DFT results

SiO2 (amorphous, free surface OH: 1.4 nm⁻²), etch step (*O)3Si(OH) + HF(g) → (*O)2SiF(OH) + *OH (HF breaking the Si-O back bond), initial d(Si-O) = 1.62, 1.63, 1.65, 1.66 Å at the reacting Si, 1.66 Å bond broken, cell area 1.45 nm² by r²SCAN+rVV10 (remark: not checked against measurements; one patch of a glass that a learned potential made; one site of one small amorphous model; the surface is metastable, as it has a lower form) => adsorption energy before reaction (negative if bound) -0.49 eV